First-principles data

| formula | symmetry | system | theory | result |
|---|---|---|---|---|
| Zr₂AlSi₂ | C2/c, monoclinic | - | TM | density of states within about 0.2 eV of the Fermi energy 0.462 states/eV per atom |
| SnIn₂GeN₄ | I4̄2m, tetragonal | - | AM05 | density of states within about 0.2 eV of the Fermi energy 0.111 states/eV per atom |
| ThSi2-type YSi2 | I41/amd | - | SCAN | density of states within about 0.2 eV of the Fermi energy 0.408 states/eV per atom |
| hexagonal PdTe | - | under uniaxial strain of +2.4% in the [11̄00] direction | HSE12 | density of states within about 0.2 eV of the Fermi energy 0.344 states/eV per atom; strain energy 0.220 meV atom⁻¹; uniaxial stress (tension positive) 0.484 GPa |
| NbCu2Al | P4mm | - | HSE03 | density of states within about 0.2 eV of the Fermi energy 0.310 states/eV per atom; average Fermi velocity 6.665 10⁵ m/s |
| PdTe₅ | P2/m, monoclinic | applied [100]–[010] shear of +3.6% | r²SCAN | density of states within about 0.2 eV of the Fermi energy 0.364 states/eV per atom; strain energy 2.501 meV atom⁻¹; shear component of the stress tensor 0.816 GPa |
| NiAuSn | I4/mmm, tetragonal | under uniaxial strain of -0.75% in the [100] direction | SCAN+rVV10 | density of states within about 0.2 eV of the Fermi energy 0.657 states/eV per atom |
| VFeCoGa | F4̄3m, cubic | (001) plane strained biaxially by -1.6% | r²SCAN | density of states within about 0.2 eV of the Fermi energy 0.579 states/eV per atom; average Fermi velocity 1.810 10⁵ m/s; spin polarization near the Fermi level 74.38 %; highest spin moment of any atom 0.993 Bohr magnetons; strain energy 2.996 meV atom⁻¹; mean in-plane stress (negative in compression) -2.423 GPa |
| BaInAu₂Zn | I4̄m2, tetragonal | - | HSE06 | density of states within about 0.2 eV of the Fermi energy 0.441 states/eV per atom |
| As₅P₃ | P3m1, trigonal | under uniaxial strain of +3% in the [112̄0] direction | rVV10 | density of states within about 0.2 eV of the Fermi energy 0.153 states/eV per atom; strain energy 6.468 meV atom⁻¹; uniaxial stress (tension positive) 2.671 GPa |
| WRh₄ | I4/mmm, tetragonal | - | GGA-PBEsol | density of states within about 0.2 eV of the Fermi energy 1.037 states/eV per atom |
| ZrNb₂Pt | P4₂/mmc, tetragonal | - | vdW-DF | density of states within about 0.2 eV of the Fermi energy 0.772 states/eV per atom |